DFT results

rhombohedral perovskite LaAlO3, N_O–Si_Al complex, ground-state configuration in each charge state by HSE06 (remark: rough, as the host's stress is far from linear; not checked against measurements) → linear pressure coefficient of ε(+1/0) − E_VBM -3 meV/GPa, d[E_C − ε(+1/0)]/dP -6 meV/GPa